Calculated properties

Crystal & Space group & Method & Remark & m$_{h}$* (harmonic average over directions) [mₑ] \\
\hline
orthorhombic Ti$_{2}$GeO$_{6}$ & No. 21 & DFT-PBEsol & doubtful & 2.283 \\
monoclinic Sc$_{2}$AlInO$_{6}$ & No. 8 & DFT-PBEsol & - & 2.157 \\
monoclinic ordered PbSe$_{0.8}$Te$_{0.2}$ & No. 12 & optB86b-vdW & doubtful & 0.105 \\
Li2TaNbO6 & R-3 & DFT-PBEsol & doubtful & 1.764 \\